First-principles data

| formula | system | theory | remark | result |
|---|---|---|---|---|
| gaseous Mo(iPrCp)H | name: hydrido(isopropylcyclopentadienyl)molybdenum | binary-encounter-Bethe (BEB) theory on Hartree-Fock orbitals with an ωB97M-V threshold | not checked against measurements; Hartree-Fock's electronic state may differ from DFT's; a ground state's spin is unsure | peak total electron-impact ionization cross section 24.2 Å²; electron energy at the peak of the ionization cross section 72 eV |
| NO adlayer on the Si-terminated (101̄1) surface of hexagonal MoSi₂ | A = 1.07 nm² | optB88-vdW//rev-vdW-DF2 | not checked against measurements; the surface itself rearranges | mean adsorption energy per adsorbate (negative if bound) (8.4 per nm²) -1.92 eV |